Simulation summary

compound; space group; theory; density of states within about 0.2 eV of the Fermi energy [states/eV per atom]
Zr2IClBr4; Pm; rev-vdW-DF2; 0.423